Simulation summary

Q: What does optB88-vdW//rev-vdW-DF2 give for the reaction SiHI2* → SiI2* + H* on Mo(111) (remark: not checked against measurements)?
A: The reaction energy relative to isolated adsorbed species, without coadsorbate interactions is -0.42 eV.

Task: estimate the r²SCAN+rVV10//rev-vdW-DF2 result for the reaction CH2CF2* → CHCF2* + H* on Ir(111) (remark: not checked against measurements).
Answer: reaction energy relative to isolated adsorbed species, without coadsorbate interactions -0.22 eV

Q: What does RPBE//r²SCAN+rVV10 give for the reaction H(g) + CH3* → CH4(g) (abstraction by a radical) at a surface C atom at a step's edge on otherwise H-passivated 4H-SiC(0001) surface with bilayer-high steps (neighbouring C site occupied by H, cell area 2.62 nm²) (remark: not checked against measurements)?
A: The reaction energy with both reactants and products at infinite separation is -1.87 eV.

Q: What does RPBE//rev-vdW-DF2 give for the bond scission of adsorbed CNH2 that gives CNH* and H* on rhodium (111) (remark: not checked against measurements)?
A: The reaction energy relative to isolated adsorbed species, without coadsorbate interactions is 0.40 eV.

Q: What does r²SCAN+rVV10//rev-vdW-DF2 give for the elementary step AlF2I* + * → AlFI* + F* on Al3Ta(110) with Al termination (remark: this method puts whole depositions too far uphill)?
A: The reaction energy relative to isolated adsorbed species, without coadsorbate interactions is 0.88 eV.

Q: What does r²SCAN+rVV10//rev-vdW-DF2 give for the reaction cyclo[C(CHCH)CCCHCH]* → cyclo[C(CH)CCCHCH]* + CH* on Si-terminated NiSi2(111) (remark: not checked against measurements)?
A: The reaction energy relative to isolated adsorbed species, without coadsorbate interactions is 1.50 eV.

Q: What does optB88-vdW//r²SCAN+rVV10 give for the reaction [C4H9N]H* + RuO4 → [C4H9N]ORuO2(OH)* at a full inhibitor layer of butylamine (bound by BuNH2 → C4H10N* + ½ H2; 6.1 per nm²) on bare copper(111) (in-plane cell area 1.48 nm²) (remark: not checked against measurements)?
A: The E(adsorbed products) − E(separated reactants) is -0.99 eV.

Task: estimate the r²SCAN+rVV10//rev-vdW-DF2 result for the reaction Ru(dmbd)(CO)2* → Ru(CO)2* + dmbd* on Ru(10-11) (dmbd: 2,3-dimethylbutadiene) (remark: this method puts whole depositions too far uphill).
Answer: reaction energy relative to isolated adsorbed species, without coadsorbate interactions -0.56 eV

Task: estimate the rev-vdW-DF2 result for the reaction SiF* → F* + Si* on Si-terminated TaSi2(10-12) (remark: not checked against measurements).
Answer: reaction energy relative to isolated adsorbed species, without coadsorbate interactions 0.23 eV

Task: estimate the RPBE//rev-vdW-DF2 result for the bond scission of adsorbed CH3CC that gives CH2CC* and H* on nickel (111) (remark: not checked against measurements).
Answer: reaction energy relative to isolated adsorbed species, without coadsorbate interactions 0.38 eV

Task: estimate the RPBE//rev-vdW-DF2 result for the reaction P2* → 2 P* on Si-terminated MnP-type RhSi(011) (axes b < a < c) (remark: not checked against measurements).
Answer: reaction energy relative to isolated adsorbed species, without coadsorbate interactions -0.27 eV

Task: estimate the rev-vdW-DF2 result for CO_ad → Cad + O_ad on Al/Ir-terminated IrAl(110) (remark: not checked against measurements).
Answer: reaction energy relative to isolated adsorbed species, without coadsorbate interactions 1.50 eV